formula  symmetry  case  functional  result
Ca4H6BrCl  C2/m, monoclinic  -1.5% strain applied along the [010] axis  MS0  reciprocal of the direction-averaged inverse hole effective mass 0.310 m_0
La2Cs2TeSe3  P3m1, trigonal  biaxial ε∥ = +1%, (11-20) plane  PBEsol  reciprocal of the direction-averaged inverse hole effective mass 0.709 m_0; E(ε) − E(0) 1.277 meV per atom; mean biaxial stress (tension positive) 0.583 GPa